Simulation summary

- 4-atom Sn cluster on H-passivated Si(111) with one H per surface Si atom, most stable structure located, not reacted with the substrate: r2SCAN+rVV10 (remark: this method missed its lab check; rests on an intact structure that is metastable against reacting with the surface; the flat form isn't level) binding energy per atom relative to isolated adatoms (positive = bound) 1.60 eV, energy to remove one atom from the cluster as an isolated adatom 2.61 eV, cluster binding energy per atom with respect to atoms in vacuum (> 0 if bound) 2.40 eV, fragmentation energy, N → 2 + 2 atoms, both fragments adsorbed 3.28 eV
- Cu2O(100) surface bearing 5.6 bridging OH groups per nm², representing the native oxide of copper, reaction O-H* + MoCl5 → O-MoCl4* + HCl, in-plane cell area 1.43 nm², pressure of the gas 10 Pa: transition-state theory on rev-vdW-DF2//r2SCAN+rVV10 (remark: this method missed its lab check on sticking probabilities; a lower path may exist; an electron probably moves on adsorption; includes a rearrangement of the surface) activation energy for reaction out of the adsorbed state from the Arrhenius equation at 250 °C 0.25 eV, log10 of the forward rate constant from the adsorbed state (s⁻¹) at 250 °C 11.1
- a-HfO2/a-In3GaZn2O8 interface with a nearby indium vacancy, z = 3.2 Å into amorphous In3GaZn2O8, with z = 0 at interface 1: r2SCAN (remark: one site in one model; a metastable level in HSE06; the glass itself may hold the carrier; the same calculation in HSE06 missed its lab check) (-1/-2) charge transition level above the VBM of amorphous In3GaZn2O8 0.94 eV, (-2/-3) charge transition level above the VBM of amorphous In3GaZn2O8 0.62 eV
- one He atom on free-standing pristine hexagonal bilayer SiO2, in its well within the opening: r2SCAN+rVV10 total spin moment Ms 0.00 Bohr magnetons
- amorphous indium gallium zinc oxide with an atomic ratio of In:Ga:Zn = 1:1:2, Zn atom (bonded to 4 O at 1.90 to 2.24 Å), defect-free quenched configuration #1: HSE06 on r2SCAN geometries (remark: such values missed their lab check; a learned potential made the glass) C_Q(⁶⁷Zn) 32.4 MHz
- lanthanum iridium phosphide LaIrP [I4_1md], at the r2SCAN equilibrium geometry: LAK product of bulk resistivity and electron mean free path for current along a, with constant mean free path 17.6 ×10⁻¹⁶ Ω m², product of bulk resistivity and electron mean free path for current along c, with constant mean free path 25.2 ×10⁻¹⁶ Ω m², constant-mean-free-path ρλ (harmonic mean over the three principal axes) 19.6 ×10⁻¹⁶ Ω m²
- bare cubic TaN(100), distorted, C atom (bonded to H, C and N, and to Ta of the surface; one of 2 alike) of intact adsorbed pyridine, coverage 0.65 per nm²: PBEsol ΔSCF on r2SCAN+rVV10 geometries (remark: not checked against measurements; the thin slab distorts; the surface is metastable, as it has a lower form; the slab is probably too thin, so it may be 0.4 eV off) core-level C 1s binding-energy shift (relative to C bonded to H, N and C in gaseous pyridine, after adding the adsorbate-free surface's work function) -2.58 eV
- near-interfacial nitrogen vacancy in the Si3N4/Si(111) system, site in the amorphous Si3N4 film, 2.9 Å off interface 2, CN = 3 (Si): TASK (remark: one site in one model; shallow levels aren't counted; includes a wider rearrangement of the stack) stable defect charge state q from VBM to CBM of Si -1 e
- Σ9 (114)[1-10] symmetric tilt grain boundary in bcc Mo, pulled along its normal at 0 K with the lateral lattice held, 36-site bicrystal 4.5 Å across at its narrowest with boundaries 14 Å apart: r2SCAN (remark: not checked against measurements) change in the ideal tensile strength from the perfect crystal's (that being pulled the same way in its smallest cell) -34.8 %
- magnesium oxide, H interstitial adjacent to a H interstitial, charge 0, C3v symmetry, local vibrational mode: the 3rd highest of 4, mainly a rattling of the whole H2 molecule, 2-fold degenerate: HSE06 at r2SCAN's lattice (remark: the structure may be metastable in r2SCAN; the structure changed as it relaxed) harmonic mode frequency ω (78-site supercell, Brillouin zone sampled at one point) 1138 cm-1
- hydroxylated wurtzite ZnO(0001) surface with a bridging OH density of 5.6 nm⁻², reaction O-GaMe2* + H2O → O-GaMe(OH)* + CH4 (co-reactant's ligand exchange; following O-H* + GaMe3 → O-GaMe2* + CH4; the grafted Ga is bonded to one O and one OH of the surface), 1.08 nm² supercell: rev-vdW-DF2//r2SCAN+rVV10 (remark: not checked against measurements; the polar slab has an unscreened field) energy of adsorption before reaction, with negative values for bound states -1.13 eV, energy of the separated products relative to the separated reactants -1.26 eV, energy change from the separated reactants to the separated products, at the energetically preferred site found -1.32 eV, energy change from separated reactants to products still adsorbed on the surface -1.45 eV, energy required to desorb the gaseous product 0.18 eV
- reaction of SiF(OH)2(CH3) with HF in water to give CH4 and SiF2(OH)2, non-ionized species at 1 mol·L⁻¹ in pure water, solvent not modeled explicitly: r2SCAN-D4/SMD//B3LYP-D4 (remark: checked against only a few measurements; the continuum hydrates HF too weakly) free-energy change ΔG from reactants to products at 25 °C -130.4 kJ/mol